SnBiSbSe$_4$ (space group R3m) / r²SCAN+SOC (remark: doubtful: it includes the strain energy of another functional's geometry) / enthalpy of formation: -0.10 eV/atom
ordered Hf$_{0.25}$Zr$_{0.25}$Ti$_{0.5}$O$_2$ (space group I$\bar{4}$) / DFT-PBE / enthalpy of formation: -3.26 eV/atom
NbWTi2O8 (space group Pm) / DFT-r2SCAN (remark: doubtful: it includes the strain energy of another functional's geometry) / enthalpy of formation: -2.81 eV/atom
SrSnBr$_4$ (space group P4/nmm) / r²SCAN+D3(BJ) / enthalpy of formation: -1.68 eV/atom
MgHfTiO$_5$ (space group Amm2) / DFT-PBEsol / enthalpy of formation: -3.26 eV/atom
BiSbSe$_3$, two-dimensional structure / RPBE / enthalpy of formation: -0.28 eV/atom
GeZrO$_4$ (space group P$\bar{4}$m2) / DFT-PBEsol / enthalpy of formation: -2.42 eV/atom
InI (space group Cmcm) / PET-OMAD-S (machine-learned potential) / enthalpy of formation: -0.55 eV/atom [experiment: formation enthalpy = -116.3 kJ/mol, or -0.6027 eV/atom (298 K)]